Computed values

We ran r²SCAN on the 197Au Mössbauer spectrum of Sc4Co3Au (space group P4/mmm) and found that its quadrupole splitting (Au) is -2.50 mm/s, its field gradient Vzz (Au) is -23.6 ×10²¹ V/m² and its field gradient's asymmetry (Au) is 0.00. When Rh2B (space group Pnma) is calculated with r²SCAN, the lowest plasmon is 14.66 eV. When Mg2Rh5AuB2 (space group P4/mbm) is calculated with r²SCAN, the quadrupole coupling size (Au) is 77.6 MHz, the highest NQR line (Au) is 38.8 MHz and the field gradient's asymmetry (B) is 0.34. We ran r2SCAN with HSE06 band edges on a niobium-for-zirconium substitution (Nb_Zr) in HfZr3O8 (space group I-42m) (4d position, fractional coordinates 0, 0.5, 0.25, optimal growth conditions for forming this defect) and found that its formation energy with Fermi level at valence band top (charge +1) is -3.78 eV, its formation energy with Fermi level at valence band top (charge 0) is 0.47 eV and its formation energy with Fermi level at valence band top (charge -1) is 5.13 eV. We ran r²SCAN on Hf2Pt3 (space group Cmcm) and found that its field gradient Vzz (Hf) is 6.61 ×10²¹ V/m², its field gradient's asymmetry (Hf) is 0.27, its quadrupole coupling size (Hf) is 539 MHz and its highest NQR line (Hf) is 115 MHz. We ran r2SCAN+rVV10 on CH3CsN2O (space group P212121) and found that its rms displacement along one axis at 0 K (Cs) is 0.050 Å, its rms displacement along one axis at 0 K (C) is 0.061 Å, its rms displacement along one axis at 0 K (O) is 0.075 Å, its rms displacement along one axis at 0 K (N) is 0.077 Å and its rms displacement along one axis at 0 K (H) is 0.133 Å. We ran r²SCAN on Hf3RhAu2Al3 (space group P-62m) and found that its field gradient Vzz (Au) is -13.7 ×10²¹ V/m², its field gradient's asymmetry (Au) is 0.00, its quadrupole coupling size (Au) is 182 MHz and its highest NQR line (Au) is 90.8 MHz. We ran r2SCAN+rVV10 on CdZn4Te4S (space group Imm2) and found that its rms displacement along one axis at 0 K (Cd) is 0.046 Å, its rms displacement along one axis at 0 K (Zn) is 0.050 Å, its rms displacement along one axis at 0 K (Te) is 0.040 Å and its rms displacement along one axis at 0 K (S) is 0.052 Å.